Calculated properties

Q: What does PBEsol give for SrMnNiGe₂ in I4̄m2?
A: The DOS within ~0.4 eV of EF is 0.657 states/eV per atom, the spin polarisation near the Fermi level is 7.05 % and the largest local magnetic moment (spin contribution) is 2.769 μ_B.

Q: What does BEEF-vdW give for the (100) surface of Rb2PdH4 in P42/mnm (11.6 Å film)?
A: The EA is 1.89 eV.